Simulation summary

Calculations on ScGaF$_{6}$ [R$\bar{3}$] with PBEsol yield a bulk elastic modulus of 16 GPa.
With r2SCAN, we obtain for BaGaO$_{3}$ [Pm$\bar{3}$m] a bulk elastic modulus of 144 GPa.
Calculations on Zr$_{3}$VIn$_{2}$C$_{2}$ [P3m1] with PBEsol yield a bulk elastic modulus of 133 GPa.
Calculations on L10 VRh with MACE-MPA-0 (machine-learned potential) yield a bulk elastic modulus of 216 GPa.